{"compound": "a-SiO2 slab with 4.1 surface OH per nm²", "system": "reaction O-[C3H9Si]* + MoO2Br2 → O-MoOBr2(O[C3H9Si])* at a full inhibitor layer of (dimethylamino)trimethylsilane (bound by SiMe3(NMe2) + H* → SiC3H9* + C2H7N; 2.8 per nm²), 1.45 nm² of surface per supercell", "method": "ωB97M-V//r2SCAN+rVV10", "remark": "not checked against measurements; one patch of a glass that a learned potential made; the slab has a lower form", "transition-state level, with the zero of energy at the separated reactants [eV]": 1.10, "activation barrier relative to the adsorbed state [eV]": 1.61, "reaction energy from the separated reactants to the adsorbed products [eV]": -0.28}